First-principles data

Formula; Space group; Method; Result
NbV2Te6; C2/m; r2SCAN+rVV10; "mass density 6.80 g/cm³; decomposition energy (negative if stable) 64 meV atom⁻¹; atomisation energy per atom 4.00 eV per atom; Fermi-level density of states 0.38 per eV per atom"
Y3WO7; C2221; r²SCAN; "mass density 6.51 g/cm³; decomposition energy (negative if stable) 52 meV atom⁻¹; atomisation energy per atom 7.05 eV per atom"